At the r2SCAN level, the recoil ejection of HfF from the surface of initially bare amorphous HfO$_2$ surface with O replaced by 2 F (10.0 per nm²) (HfF (bridging ligands included) kicked normal to and out of the surface, 3 Hf-O, 2 Hf-F and 1 F-Hf bonds to the surface, Hf lying 3.39 Å below the top atom, 1.19 nm² lateral cell, 0 K) (remark: a learned potential made the glass) shows a mean partial charge from Bader analysis on the fluorine attached to it before momentum transfer of -0.76 e, a mean partial charge from Bader analysis on the hafnium attached to it before momentum transfer of 2.80 e and a mean partial charge from Bader analysis on the oxygen attached to it before momentum transfer of -1.30 e.